transition-state theory on HSE06-D3(BJ)//r2SCAN+rVV10 with a ωB97M-V cluster correction run on α-cristobalite SiO2(101) with 4.9 single silanols per nm², reaction O-WF5* + iPrOH → O-WF4(OiPr)* + HF (co-reactant's ligand exchange; following O-H* + WF6 → O-WF5* + HF; the grafted W is bonded to one O of the surface), 1.63 nm² cell (remark: r2SCAN+rVV10 missed its lab check on barriers) finished: common logarithm of the rate coefficient in s⁻¹ for reaction from the adsorbed state at T = 300 °C = 3.1, common logarithm of the rate coefficient in s⁻¹ for reaction from the adsorbed state at T = 400 °C = 4.4